DFT results

Within DFT (r2SCAN), a Ga2Ag9Sr(112) slab [I4_1/amd, No. 141] is found to have an E_surf of 0.91 J/m^2.

Within r2SCAN+U, Ti5FeDyCa5Si6O30 [P1, No. 1] is found to have a density ρ of 3.93 g/cm3 and a formation energy with respect to competing phases of 6 meV/atom.

NiPbF4 [P2_1/c, No. 14] was studied in hybrid DFT (HSE06), where its computed min. direct gap equals 5.54 eV and its computed electronic band gap Eg with SOC included equals 5.32 eV.

TaSc5N6 [C2/m, No. 12] was studied in DFT (r2SCAN), where its formation energy from the elements equals -2.08 eV/atom.

ULa6O12 [R-3, No. 148] was studied in hybrid DFT (HSE06), where its computed min. direct gap equals 3.76 eV and its computed electronic band gap Eg with SOC included equals 3.61 eV.

Sc2YSi4 [Immm, No. 71] was studied in DFT (r2SCAN), where its density ρ equals 3.75 g/cm3, its formation energy with respect to competing phases equals 1 meV/atom, its E_coh equals 5.18 eV/atom and its DOS at EF equals 0.28 per eV per atom.

Within RPBE, an AlZnPt2(102) slab [P4/mmm, No. 123] is found to have a RPBE adsorption energy of H of -0.15 eV, a ΔE_ads(CO) at the RPBE level of -0.748 eV and a H adsorption energy minus CO adsorption energy (RPBE) of 0.60 eV.

a Cd2Ca2P3(10-1) slab [C2/m, No. 12] was studied in DFT (r2SCAN), where its ionisation energy equals 3.97 eV.

ordered CsLiPSe3 [P2_1/c, No. 14] was studied in DFT (r2SCAN), where its bulk modulus K equals 13 GPa.

Within r2SCAN+U+rVV10 with independent particles and HSE06's gap, at 589 nm, Mo7CrBr16Cl8 [Cm, No. 8] (gap: HSE06, wavelength: 589, thickness: 500) is found to have a refractive index at 589 nm (for photon energies below the direct gap) of 2.21 and a birefringence at 589 nm (if below the direct band gap) of 0.246.

The (021) surface of BiGaO4 [Cmmm] was studied in DFT (r2SCAN), where its E_surf equals 0.91 J/m^2.

Bi2MnY6 [P-62m, No. 189] (double counting: fixed, kelvin: 600) was studied in r2SCAN+DMFT at 600 K with a fixed double counting, paramagnetic, where its DMFT-calculated electronic gap of the paramagnet equals 0.0 eV.

Within DFT (PBEsol), a Hf2Si(111) slab [I4/mcm, No. 140] is found to have an E_surf of 2.49 J/m^2.

Within r2SCAN+rVV10, CdAg5Cl8 [I-4, No. 82] is found to have a mean atomic volume of 21.8 Å3/atom.

HgPbAg2Te3S [Cm, No. 8] was studied in r2SCAN+rVV10, where its magnetic moment equals 0.00 μB per atom.

Within DFT (r2SCAN), Ca2HoTaO6 [P21/c] is found to have a density ρ of 6.68 g/cm3 and a formation energy with respect to competing phases of -1 meV/atom.